According to r2SCAN+rVV10 with HSE06 band edges, the Se vacancy in ordered CdSe0.2S0.8 [R3m] (at the chemical potential limit most favorable to the defect) (remark: further charges may be stable) has an E_f(q = +2, EF = E_VBM) of -0.39 eV, an E_f(q = +1, EF = E_VBM) of 0.69 eV and an E_f(q = 0, EF = E_VBM) of 0.84 eV.